{"compound": "a-In-Ga-Zn-O (In:Ga:Zn = 2:1:3) containing an H_i defect", "system": "mean over samples", "method": "HSE06 (relaxed in HSE06) + transition-state theory with r2SCAN prefactors", "remark": "a learned potential made the glass; the activation energy is too high, to judge by measurements", "activation energy of the defect's diffusivity (charge +1, 100 to 400 °C) [eV]": 1.30}
{"compound": "3C-SiC", "space_group": "F-43m, cubic", "system": "manganese-for-carbon substitution, defect charge +1, 2S = 2, off-center Mn (vacancy-interstitial-like geometry), phonon-carrier scattering not included", "method": "r2SCAN + T-matrix and Boltzmann transport", "remark": "this method missed its lab check on dopants that give free carriers; the defect's scattering is probably a little low; leaves out scattering by the defect's spin or reorientation; may not be converged in the phonon mesh", "lattice thermal conductivity at 300 K (1e17 defects/cm³) [W/(m K)]": 502, "lattice thermal conductivity at 300 K (1e18 defects/cm³) [W/(m K)]": 479, "lattice thermal conductivity at 300 K (1e19 defects/cm³) [W/(m K)]": 369, "lattice thermal conductivity at 300 K (1e20 defects/cm³) [W/(m K)]": 198}
{"compound": "TiO2/HfO2 superlattice (anatase structure, (100) orientation)", "system": "1 and 1 cation planes in turn, stress-free, space group P21/m, the ideal anatase cell's axes, single domain at 0 K and fixed strain", "method": "DFT-PBEsol", "remark": "the same calculation in r2SCAN+rVV10 missed its lab check", "mean static permittivity": 30.7, "static permittivity normal to the layers": 22.3, "static permittivity along a": 22.5, "static permittivity along b": 52.0, "static permittivity along c": 17.5}
{"compound": "amorphous Ga-Zn-O with Ga:Zn = 1:1", "system": "Ga atom (neighbours O at 1.83, 1.83 and 1.86 Å; nearest metal Ga at 2.83 Å; 4.89 Å from the defect) with the most spin in its sphere at an O vacancy holding one H (charge 0; as H on metal; the missing O was bonded to 2 Ga and 1 Zn; nearest metals Zn at 1.9 Å, Ga at 1.9 Å, Ga at 2.3 Å, Zn at 3.3 Å and Ga at 3.3 Å)", "method": "LAK on r2SCAN geometries", "remark": "a learned potential made the glass; this form is never the stable one in HSE06", "net s spin on the atom (in its PAW sphere) [electrons]": 0.055, "net p spin on the atom (in its PAW sphere) [electrons]": 0.091, "net d spin on the atom (in its PAW sphere) [electrons]": 0.012}
{"compound": "the I2 stacking fault on (0001) in a random hcp Ru0.667Rh0.333 alloy", "system": "without segregation", "method": "DFT-r2SCAN", "remark": "this method missed its lab check", "fault energy [mJ/m²]": 371}
{"compound": "(101) surface of α-cristobalite SiO2 with a single-silanol density of 4.9 nm⁻²", "system": "etch step (*O)2SiF2 + H2S(g) → (*O)SiF2(SH) + *OH (H2S breaking the Si-O back bond; once the site has reacted with 1 HF), 1.63 nm² surface cell", "method": "transition-state theory on rev-vdW-DF2//r2SCAN+rVV10", "remark": "r2SCAN+rVV10 missed its lab check on barriers; a higher saddle may lie on the way", "log10 of the rate of crossing the barrier in s⁻¹ (from the gas at 1 Torr, per free site, 25 °C)": -18.0, "log10 of the rate of crossing the barrier in s⁻¹ (from the gas at 1 Torr, per free site, 250 °C)": -9.6, "log10 of the rate of crossing the barrier in s⁻¹ (from the gas at 1 Torr, per free site, 600 °C)": -4.9, "log10 of the rate constant of crossing the barrier in s⁻¹ (from the adsorbed state, 25 °C)": -15.3, "log10 of the rate constant of crossing the barrier in s⁻¹ (from the adsorbed state, 250 °C)": -3.9, "log10 of the rate constant of crossing the barrier in s⁻¹ (from the adsorbed state, 600 °C)": 2.2}
{"compound": "adsorbate-free Co(0001)", "system": "O atom (bonded to 3 Co of the surface) of the adsorbed product of the step MoO2Cl2 → MoOCl2* + O*, θ = 1.19 nm⁻²", "method": "r2SCAN ΔSCF on r2SCAN+rVV10 geometries", "remark": "not checked against measurements; the product may have lower forms", "core-level O 1s binding-energy shift (relative to O bonded to Mo in gaseous MoO2Cl2, after adding the adsorbate-free surface's work function) [eV]": -4.19, "initial-state part of the O 1s shift (relative to O bonded to Mo in gaseous MoO2Cl2, after adding the adsorbate-free surface's work function) [eV]": -0.94, "final-state (screening) part of the O 1s shift (relative to O bonded to Mo in gaseous MoO2Cl2, after adding the adsorbate-free surface's work function) [eV]": -3.25}
{"compound": "amorphous Mo54Si36O10", "system": "melt-quenched, atoms at rest", "method": "r2SCAN + Kubo-Greenwood on PBEsol geometries", "remark": "this method missed its lab check on glasses; a learned potential made the glass", "residual resistivity [μΩ cm]": 198}
{"compound": "gaseous TiCl3(NH3)⁻", "system": "triplet, anion of: amminetrichlorotitanium", "method": "B2GP-PLYP-D3(BJ)//ωB97X-D3(BJ)", "remark": "the singlet is spin-contaminated, so the true gap is probably about twice this", "electronic energy of the singlet relative to the triplet [eV]": 0.45}
{"compound": "SiO2 on Si0.5Ge0.5(001) pseudomorphic to Si", "system": "Si dangling bond (backed by two Si and one Ge) (charge -1; 0.5 Å into the Si0.5Ge0.5 from the interface; nearest its centre are Si at 0.0 Å, Si at 2.4 Å and Si at 2.4 Å) in a stack", "method": "PBEsol on HSE06 geometries", "remark": "atoms' shifts narrowly missed their lab check; one small model of the interface; the alloy is an ordered stand-in", "initial-state Ge 2p binding-energy shift caused by the defect (one atom 4.0 Å from the defect's centre) [eV]": -0.35, "initial-state Si 2p binding-energy shift caused by the defect (mean over 3 atoms 4.0 Å from the defect's centre) [eV]": -0.35, "initial-state O 1s binding-energy shift caused by the defect (one atom 4.2 Å from the defect's centre) [eV]": -0.29}
{"compound": "amorphous Al2O3 surface bearing 7.2 OH groups per nm²", "system": "H2 adsorbed on a full inhibitor layer of methanesulfonic acid (bound by MeSO3H + OH* → CH3SO3* + H2O; 3.6 per nm²), 1.11 nm² supercell", "method": "r2SCAN+rVV10", "remark": "this method missed its lab check on layers' densities and losses; one patch of a glass that a learned potential made; the reference surface relaxed to a lower form; the slab has a lower form", "molecular adsorption energy (negative if bound) [eV]": -0.06}
{"compound": "Si", "system": "oxygen-sulfur pair (O_i–S_Si), charge +2, atom: O with 2 Si at 1.60 to 1.64 Å, part of the defect", "method": "PBEsol ΔSCF on r2SCAN geometries", "remark": "such values missed their lab check; one k-point can split like atoms by about 0.3 eV", "core-level O 1s binding-energy shift (relative to interstitial O at charge 0) [eV]": 0.94}
{"compound": "ZnO", "system": "copper interstitial (Cu_i), dopant-favourable growth limit, μ_Cu − μ_Cu(elemental) = 0 eV", "method": "r2SCAN with HSE06 band edges", "remark": "a lower state may be missing; not checked against measurements", "formation energy with Fermi level at valence band top (charge +2) [eV]": 0.01, "formation energy with Fermi level at valence band top (charge +1) [eV]": 0.51, "formation energy with Fermi level in mid gap [eV]": 1.78}
{"compound": "amorphous TiO2 surface bearing 4.1 OH groups per nm²", "system": "reaction O-H* + Ti(NMe2)4 → O-Ti(NMe2)3* + HNMe2 (Ti(NMe2)4 = tetrakis(dimethylamido)titanium) at a full inhibitor layer of aniline (bound by aniline + OH* → C6H6N* + H2O; 2.7 per nm²), less one molecule per cell,, 1.46 nm² periodic slab, gas held at 10 Pa", "method": "transition-state theory on HSE06-D3(BJ)//r2SCAN+rVV10", "remark": "not checked against measurements; one patch of a glass that a learned potential made; with estimated vibrations", "Arrhenius activation energy of the reaction from the adsorbed state (250 °C) [eV]": 0.72, "log10 of the rate constant of the reaction from the adsorbed state in s⁻¹ (250 °C)": 6.1, "log10 of the reverse rate constant in s⁻¹ (250 °C)": -1.3, "log10 of the reaction probability per collision (250 °C)": -0.7}
{"compound": "TaSi2", "space_group": "P6222", "system": "Cu migration by the vacancy mechanism, on Si's site, paired with a vacancy of Si", "method": "DFT-r2SCAN", "remark": "this method missed its lab check", "activation energy of diffusion at a fixed vacancy concentration [eV]": 1.17}
{"compound": "amorphous SiO2 on the (-201) surface of β-Ga2O3", "system": "mean line of the regular Ga atoms inside the β-Ga2O3 in a stack", "method": "PBEsol on HSE06 geometries", "remark": "one small model of the interface", "standard deviation over atoms of the initial-state Ga 2p shift [eV]": 0.15}